Simulation summary

LaBr2 in R3m was studied in rVV10 (remark: doubtful: the average over energy may be far from the value at the Fermi level itself, and can even change the other way), where its density of states within about 0.2 eV of the Fermi energy equals 1.517 states/eV per atom.
Within GGA-PBEsol, the V-Mn-Al compound V₂Mn₃Al in No. 123 is found to have a mean atomic volume of 12 A^3/atom.
Within PET-OMAD-S (machine-learned potential), Ca4In in I4/m is found to have a formation enthalpy of -0.2 eV/atom.
the Ir-Ni compound IrNi in No. 59 was studied in BEEF-vdW, where its lowest zone-center optical phonon frequency (negative if imaginary) equals 128.4 1/cm.
VSb₂ (vanadium diantimonide) in No. 140 (-3% biaxial strain in the (110) plane, other dimensions held) was studied in r²SCAN, where its average nearest-neighbor distance ⟨d_NN⟩ equals 2.763 Å, its minimum distance from V to its nearest neighbors equals 2.705 Å and its longest center-to-vertex distance in the V coordination polyhedron equals 2.814 Å.
Experimentally, Sc2O3 (cubic, Ia-3) has a band gap of 6.0 eV. Within M06-SX, Sc₂O₃ (scandium oxide) in No. 114 is found to have a calculated energy gap of 5.8 eV.
Within HSE, Ga₃AsSb₂ in No. 156 is found to have a density of states within about 0.2 eV of the Fermi energy of 0.012 states/eV per atom.
Within DD-RSH-CAM, CdZn₃S₃Se in No. 156 is found to have a calculated minimum direct band gap of 3.083 eV.